{"formula": "In₂GaN₃", "sg": "Imm2, No. 44", "case": "neutral vacancy on the Ga sublattice (V_Ga), calculated in a cell of 30 atoms", "xc": "GGA-PBEsol", "average outward relaxation of the first-neighbor shell around the defect [angstrom]": 0.295, "max. displacement of host atoms [angstrom]": 0.405}
{"formula": "TiIrO₄", "sg": "Cmmm, No. 65", "case": "neutral Ti on the Ir site (Ti_Ir), calculated in a cell of 24 atoms", "xc": "GGA-PBEsol", "average outward relaxation of the first-neighbor shell around the defect [angstrom]": -0.016, "max. displacement of host atoms [angstrom]": 0.057}
{"formula": "Si₂CGe", "sg": "R3m, No. 160", "case": "neutral Ge on the C site (Ge_C), calculated in a cell of 28 atoms", "xc": "DFT-LDA", "average outward relaxation of the first-neighbor shell around the defect [angstrom]": 0.346, "max. displacement of host atoms [angstrom]": 0.430}
{"formula": "cesium dihydrogen phosphate", "sg": "P2₁/m, No. 11", "case": "neutral vacancy on the O sublattice (V_O) (site 1 of 3), calculated in a cell of 32 atoms", "xc": "GGA-PBEsol", "average outward relaxation of the first-neighbor shell around the defect [angstrom]": -1.034, "max. displacement of host atoms [angstrom]": 1.051}